DFT results

Within r2SCAN, V₃Rh₂Pt₃ (Pm) is found to have a density of states within about 0.4 eV of the Fermi level of 0.952 states/eV per atom. A Cu_Mn center in Heusler MnCo₂Sn (1 in every 8 substituted) was studied in PBEsol, where its density of states within about 0.4 eV of the Fermi level equals 0.581 states/eV per atom, its spin polarisation near the Fermi level equals 20.37 %, its net spin moment of the cell equals 35.91 μB and its largest spin moment on one atom equals 3.138 μB. Within HSE06, a Ca_La center in SrLaAuIn (F-43m) (1 in every 8 substituted) is found to have a density of states within about 0.4 eV of the Fermi level of 0.570 states/eV per atom. Ba₂Ag₃PdZn₄ (C222) was studied in PBEsol, where its density of states within about 0.4 eV of the Fermi level equals 0.456 states/eV per atom and its highest zone-centre vibration of the computed cell equals 172.6 cm⁻¹.